First-principles data

crystal	system	functional	remark	ΔE_ads of the pre-reaction complex (negative when bound) [eV]	ΔE_rxn (separated reactants → separated products) [eV]	relative energy of the adsorbed product state before desorption (separated reactants = 0) [eV]	energy cost of releasing the product molecule from the surface into the gas phase [eV]
α-cristobalite SiO2(101) with 4.9 single silanols per nm²	reaction OH* + EtOH → OEt* + H2O (surface group's replacement), 1.63 nm² cell	HSE06-D3(BJ)//r2SCAN+rVV10 with a ωB97M-V cluster correction	not checked against measurements	-0.84	-0.08	-0.82	0.74